At the DFT-PBEsol level, Al$_3$Co (0001) [P6$_3$/mmc] (11.2 Å film) shows a surface energy of 1.74 J/m2.
At the DFT-HSE06 level, CdGeS$_4$Tl$_2$ (100) [I$\bar{4}$2m] (3.8 Å film) shows a theoretical band gap of 1.59 eV.
At the MACE-MPA-0 (machine-learned potential) level, CoCu$_3$NiPt$_3$ [C2] (remark: doubtful: the cell and its end members may not have kept one structure) shows an energy of mixing from CoPt3Ni4 and CoPt3Cu4 in the Imm2 structure of -7.813 meV/atom.
According to DFT-PBEsol, AsGaInSb [P3m1] has a volume of 28.4 Å³/atom.
According to DFT-r2SCAN, C$_3$MnSc$_3$ (001) [Cmcm] (9.3 Å film) has a surface energy of 1.48 J/m2.
At the DFT-PBEsol level, a neutral Au vacancy (site 2 of 7) in Au13Cu3 [Amm2] (32-atom cell, Au-rich) shows a formation energy of 0.66 eV.
At the rVV10 level, a 2D sheet of O$_8$W$_2$Zr [P$\bar{3}$m1] (1 layer) shows an ionization potential of 9.00 eV.
According to DFT-HSE06, tin on the arsenic site in Al$_6$AsN$_3$P$_2$ [Pm] (1 in 4) (remark: doubtful: it includes the strain energy of another functional's geometry) has a substitution energy of 2.79 eV.